Calculated properties

F-43m BAs host with carbon incorporated at 1.56% of the arsenic lattice positions (5.7×10²⁰ cm⁻³), periodic dopants in charge state q = 0, undoped lattice parameters from r2SCAN, w/o SOC; r2SCAN (remark: not checked against measurements); rigid-band EV − EF of the undoped host at the same hole density 0.252 eV; Fermi-level density of states N(EF) for the same number of holes in rigid host bands 3.5e+21 per eV per cm³
P-4m2 phase of InAlP2 in which zinc substitutes for 12.5% of the aluminum atoms (1.4×10²¹ dopants per cm³), ordered alloy, neutral dopants in a periodic supercell, undoped r2SCAN lattice parameters, without SOC; r2SCAN (remark: not checked against measurements); rigid-band EV − EF of the undoped host at the same hole density 0.297 eV; Fermi-level density of states N(EF) for the same number of holes in rigid host bands 9.4e+21 per eV per cm³
GaAlAs2 (P-4m2) with C on 6.25% of the As sites (1.4×10²¹ cm⁻³), ordered alloy, periodic array of neutral dopants, at the undoped r2SCAN lattice, no spin-orbit coupling; LAK on r2SCAN geometries (remark: not checked against measurements); valence band maximum relative to the Fermi level 0.258 eV; conduction band minimum relative to the Fermi level 1.988 eV
F-43m GaP host with zinc incorporated at 3.12% of the gallium lattice positions (7.7×10²⁰ cm⁻³), periodic dopants in charge state q = 0, undoped lattice parameters from r2SCAN, w/o SOC; HSE06 on r2SCAN geometries (remark: not checked against measurements); valence band maximum relative to the Fermi level 0.216 eV; conduction band minimum relative to the Fermi level 2.430 eV